DFT results

1. Ti2RhN (R-3m): DFT (r2SCAN) near-Fermi-level density of states (DOS, window half-width ≈ 0.4 eV) 0.663 states/eV per atom
2. PtCd4 (I4/m): hybrid DFT (HSE06) V/N 19.2 Å³/atom
3. HfTi4C2N3 (R3m), v_C^{×} (next to 6 Ti), 40-atom cell, μi = μi(pure element): r2SCAN+SOC (remark: doubtful: it includes the strain energy of another functional's geometry) ΔEf 1.37 eV
4. Ba3MoO6 (C2/m), Sr_Ba (6-fold site), 1-in-12 replacement: DFT (r2SCAN) a 10.49 Å, unit-cell parameter b 6.087 Å, cell parameter along the c axis 6.263 Å, average of the 6 shortest interatomic distances from the doping site 2.472 Å, relative change in mean atomic volume -1.653 %
5. YbPd2Pt (P4/mmm): PET-OMat-S (machine-learned potential) bulk modulus B 146 GPa
6. AuCuIn2Te4 (I-42m), Zn_In, 1-in-8 replacement: SG4 calculated highest occupied to lowest unoccupied eigenvalue gap 0.000 eV
7. Fe3Ni8 (C2/m): SevenNet-0 (machine-learned potential) polycrystalline shear modulus in the Voigt-Reuss-Hill approximation 53.89 GPa, E_Hill 146.2 GPa, Hill-averaged Poisson ratio 0.356, longitudinal acoustic velocity (polycrystalline average) 5.267 km s⁻¹, transverse elastic wave velocity in the polycrystal 2.487 km s⁻¹, Debye characteristic temperature from elastic data 374.2 K
8. B4PAsBiSb (Pm): DFT (PBEsol) V/N 15.7 Å³/atom
9. Ti2Pt2NiCuAl2 (P-4m2), Ag_Ni, 1-in-4 replacement: DFT (PBEsol) near-Fermi-level density of states (DOS, window half-width ≈ 0.4 eV) 0.581 states/eV per atom
10. Yb6O6Se2S (P-31m): DFT (r2SCAN) strong-absorption edge at α = 10 × 10⁴ cm⁻¹ 4.666 eV, reflectivity R(λ = 589 nm) 15.95 %, refractive index at 589 nm 2.330, absorption index k at 589 nm 0.000, refractive index at 193 nm 2.978, absorption index k at 193 nm 0.959
11. pyrochlore Y2Ir2O7: SevenNet-l3i5 (machine-learned potential) bulk modulus B 191 GPa
12. CuZnGaSe3 (Cm), (010)-oriented surface, 7.9 Å thick: DFT-LDA conduction band minimum below the vacuum level 4.10 eV